crystal	case	functional	remark	binding energy Eb of the carbon 1s level with respect to the vacuum level of the surface without adsorbates (calibrated to one measured line) [eV]
amorphous SiO2 with 4.1 OH per nm²	C atom (in C4H8O; bonded to 2 H and 2 C; C-C 1.51 to 1.52 Å) of reacted butanal (inserted into a surface Si-O bond), coverage 0.69 per nm²	HSE06 ΔSCF on r²SCAN+rVV10 geometries	its lab check passed, but had no case like this; one small patch, and a learned potential made the glass; the surface is metastable, as it has a lower form; other products may be lower	290.52